RbPS2F2 [C2/c] / r2SCAN+rVV10 / formation energy per atom -1.76 eV/atom
ScHTe [P-6m2] / DFT-r2SCAN / theoretical energy gap 0.83 eV
BaMo2N4 [P6322] / DFT-r2SCAN / atomic volume 17.9 Å3/atom
PtCaSr [Pnma] / DFT-r2SCAN / mass density 6.30 g/cm³ / decomposition energy (negative if stable) -9 meV per atom / cohesive energy 3.96 eV/atom / D(EF) 0.29 per eV per atom
CsSrN3Cl2 [Pm] / r2SCAN+rVV10 / formation energy per atom -1.38 eV/atom
CaHF [F-43m] / DFT-r2SCAN / high-frequency dielectric constant ε∞ (r2SCAN) 2.71
BiAgSbAs5P8 [P2_1/m] / DFT-r2SCAN / formation energy per atom -0.01 eV/atom
Zn8I2O15 [P-31m] / a learned potential, quasi-harmonic to first order, on a structure that the potential relaxed and DFT didn't / coefficient of linear thermal expansion parallel to c at 300 K (machine learning force field) 8.2 ×10⁻⁶ K⁻¹
MgCa2AsN [Ima2] / DFT-r2SCAN / magnetization M 0.00 Bohr magnetons per atom
LiMg2Pt3Sb3 [P3m1] / r2SCAN, for the best-conducting or the mean polarisation / lowest plasmon energy for the electric field along the most conductive direction or averaged over directions 2.45 eV
molybdenum dioxydibromide [Cc] / r2SCAN+rVV10 with independent particles and HSE06's gap / independent-particle electronic dielectric constant 6.22 / variation of the optical absorption onset with polarisation 0.20 eV / maximum theoretical power conversion efficiency (PCE) of a solar absorber layer 500 nm thick 15.8 % / α at λ = 589 nm 0.00 per μm
Sn2ZnK2Se6 [P4/ncc] / perturbation theory for the dielectric response (r2SCAN) / high-frequency relative permittivity used in polaron modelling 5.39